Computed values

At the r2SCAN ΔSCF on r2SCAN+rVV10 geometries level, a surface Hf atom (bonded to 6 O, and to O of the adsorbate; 3.0 Å below the adsorbate-free surface's top heavy atom) beside the adsorbed product of the step O-H* + Ti(OiPr)4 → O-Ti(OiPr)3* + iPrOH on amorphous HfO2 with 6.7 OH per nm² (coverage 0.84 per nm²) (remark: its lab check passed, but had no case like this; one small patch, and a learned potential made the glass; the product may have lower forms; less sure for a transition metal in a compound) shows a Hf 4f7/2 CLS relative to the substrate component of 0.46 eV, an initial-state contribution to the Hf 4f7/2 core-level shift relative to the substrate peak of 0.43 eV and a Hf 4f7/2 XPS shift due to final-state effects, measured from the substrate's own peak of 0.03 eV.